PBEsol run on titanium monoaluminide(110) slab (Pmmm, No. 47), film thickness 9.5 Å finished: ⟨dNN⟩ = 2.729 Å, vertical distance between the film's topmost and bottommost nuclei = 7.334 Å, shortest interatomic distance d_min = 2.670 Å
PBEsol run on Al₂GaIn₃N₆ (P1, No. 1), neutral N self-interstitial (Nᵢ), 24-atom host supercell (remark: doubtful: it relaxed to a cell whose proportions differ from the given one's by over 8%) finished: cell spin magnetic moment = 1 μ_B, largest atomic spin magnetic moment = 0.351 μ_B
PBEsol run on In2GaAl2As5 (Cm) finished: calculated gap between the highest occupied and lowest unoccupied levels = 0.116 eV
PBE run on RuPtCu2Al4 (Cmm2), Fe substituting for Al (site 1 of 3), 25% Fe finished: unit cell dimension a = 5.070 Å, unit cell dimension b = 8.248 Å, cell length c = 5.206 Å, avg. dopant–NN distance (12 neighbors) = 2.703 Å, change in cell volume per atom = -1.197 %
LDA run on WC-type molybdenum mononitride(112̄0) slab (P6̄m2, No. 187), film thickness 10.0 Å finished: DOS near EF (about ±0.2 eV) = 0.560 states/eV per atom
PBE run on FeSb2, (010) film, about 13 Å thick, with P for the outermost Sb finished: DOS near EF (about ±0.2 eV) = 0.593 states/eV per atom, spin polarization near EF = -29.94 %, largest atomic spin magnetic moment = 0.826 μ_B
r2SCAN run on L12 Ir₃Ta(111) slab (Pm3̄m, No. 221), film thickness 9.1 Å (remark: doubtful: it includes the strain energy of another functional's geometry) finished: surface energy σ = 2.9 J m⁻²
PBE run on GeSi3O8 (Cmmm), Ga substituting for Si (site 2 of 2), 1 in 6 finished: substitution energy E_sub = 4.3 eV